crystal, space group, theory, formation energy [eV per atom]
monoclinic ZnCdS2, Cm, BEEF-vdW, -0.77